Calculated properties

Compound	Symmetry	Case	Theory	Result
TaW	Cmmm	+1.5% uniaxial strain along [100]	EAM (force field)	energy relative to the unstrained cell 2.612 meV/atom; uniaxial stress, positive in tension 3.308 GPa
W2Mo2S3Se5	P3m1	under biaxial strain of -0.8% in the (0001) plane	GFN1-xTB (tight binding)	energy relative to the unstrained cell 1.422 meV/atom; mean in-plane stress, positive in tension -1.562 GPa
cubic BaTiO3	-	under biaxial strain of -1.6% in the (001) plane	rigid-ion Morse (force field)	energy relative to the unstrained cell 4.502 meV/atom; mean in-plane stress, positive in tension -3.601 GPa
GaAlAsSb	R3m	[1-100], [11-20] shear strain component = +3%	DFT (PBEsol)	energy relative to the unstrained cell 2.765 meV/atom; shear stress 1.150 GPa